Calculated properties

ordered Mg1.5Zn0.5SiO4 (space group P-3m1)
functional: r²SCAN
m_e*: 0.41 m0

ordered KRbSe0.5Te0.5 (space group R3m)
functional: mBEEF
m_e*: 0.36 m0

In5As3S3 (space group Pmm2)
functional: r²SCAN
m_e*: 0.10 m0

ordered In0.5Ga2.5BP4 (space group R3m)
functional: r²SCAN
remark: doubtful: the gap is so narrow that the bands may be inverted
m_e*: 0.23 m0

ordered Hg0.2Cd0.8Se0.4Te0.6 (space group R3m)
functional: HSE06
m_e*: 0.08 m0

Y4Te3Se3S (space group C2)
functional: PBEsol
m_e*: 0.42 m0

CdAlInSeTe3 (space group P1)
functional: r²SCAN
m_e*: 0.18 m0

ZrTeSe4 (space group C2/m)
functional: sX-LDA
m_e*: 0.14 m0